Crystal & Symmetry & System & Theory & Result \\
\hline
Ni2GeSi & Pmc21 & -1.5% biaxial strain in the (100) plane & RPBE & average DOS within approximately ±0.2 eV of the Fermi level 0.283 states/eV per atom \\
SnGe3 & P-4m2 & -1% biaxial strain in the (100) plane & optB88-vdW & average DOS within approximately ±0.2 eV of the Fermi level 0.077 states/eV per atom; energy difference ΔE with respect to the unstrained lattice 1.851 meV per atom; average in-plane stress (tensile positive) -1.111 GPa \\